At the r2SCAN+rVV10 level, hexagonal AlCr2HfC2 (P63/mmc) shows a magnetic moment per atom of 0.66 Bohr magnetons per atom. According to r²SCAN, orthorhombic Al4Pt2W2Nb (C222) (at 4 GPa) has a cell volume per atom of 15.2 Å³ per atom. At the WC level, tetragonal VCa2O4 (I4/mmm) shows an average DOS within approximately ±0.2 eV of the Fermi level of 0.295 states/eV per atom, a degree of spin polarisation around E_F of 83.24 % and a maximum atom-resolved spin moment of 0.704 μB. According to vdW-DF-cx, orthorhombic InFe2Y2 (Cmmm) (under biaxial strain of +1.6% in the (010) plane) has a calculated energy gap of 0.00 eV. At the GAM level, trigonal Co2IrLu3 (P-3m1) (in the Sc3IrCo2 lattice) shows an average DOS within approximately ±0.4 eV of the Fermi level of 0.414 states/eV per atom, a degree of spin polarisation around E_F of 7.50 % and a maximum atom-resolved spin moment of 0.442 μB. At the MS-B86bl level, CrRu2MgZn (Pmmn) (+2.25% biaxial strain in the (100) plane) shows a calculated energy gap of 0.00 eV. At the r²SCAN level, tetragonal VScCa2O6 (P4/mmm) shows a formation energy per atom of -3.09 eV/atom. At the PBEsol+DMFT level, monoclinic Pd5Mn3 (P2/m) shows a largest persistent d-electron local moment in the paramagnet of 3.979 μB and a max. instantaneous d moment of 4.068 μB.